Computed values

crystal; symmetry; functional; volume [Å³ per atom]
AuCoS2; R-3m; GGA-PBEsol; 16